Calculated properties

Crystal, Space group, System, Theory, Density of states within about 0.4 eV of the Fermi level [states/eV per atom]
ZrScZn₄, P6₃mc, in the unit cell of ScAgZn₄, r2SCAN+SOC, 0.865